## bare α-Al2O3(0001), surface Al atom (bonded to 3 O, and to O of the adsorbate; 0.3 Å above the adsorbate-free surface's top heavy atom) beside intact adsorbed H2O2, coverage 0.73 per nm²
r2SCAN ΔSCF on r2SCAN+rVV10 geometries results
core-level Al 2p3/2 binding-energy shift (relative to the substrate's own line): 0.15 eV
initial-state part of the Al 2p3/2 shift (relative to the substrate's own line): -0.32 eV
final-state (screening) part of the Al 2p3/2 shift (relative to the substrate's own line): 0.47 eV